Computed values

With HSE06 fit to orders, Monte Carlo, we obtain for CrMoF6 (R-3, no. 148) (transition: Curie) a Curie temperature from HSE06 energy mapping of 35 K. With HSE06 fit to orders, Monte Carlo, we obtain for NiMnSc2O6 (R3) a Curie temperature from HSE06 energy mapping of 26 K. Calculations on sodium cuprate(III) (Fd-3m, no. 227) (transition: Curie) with HSE06 fit to orders, Monte Carlo yield a Curie temperature from HSE06 energy mapping of 316 K. Calculations on Cr2SeSI2 (P21/m, no. 11) (transition: Curie) with HSE06 fit to orders, Monte Carlo (remark: from a model that lacks a coupling along its rows) yield a Curie temperature from HSE06 energy mapping of 189 K.